Calculated properties

Ni$_{3}$Co$_{4}$Pt [Pmm2]; r2SCAN; N(E) within ~0.2 eV of E$_{F}$ 0.937 states/eV per atom; spin polarisation in the vicinity of the Fermi level -70.33 %; maximum local spin moment 1.974 μ_B
Al$_{3}$AgTi [P3m1], at 10 gigapascals; WC; N(E) within ~0.2 eV of E$_{F}$ 0.594 states/eV per atom